DFT results

Rh, (111) facet, 8.8 Å thin film by r²SCAN -> density of states within about 0.2 eV of the Fermi level 1.556 states/eV per atom
HfTe2 (space group P-3m1, trigonal) by DFT-LDA -> density of states within about 0.2 eV of the Fermi level 0.308 states/eV per atom, mean Fermi velocity 5.194 10⁵ m/s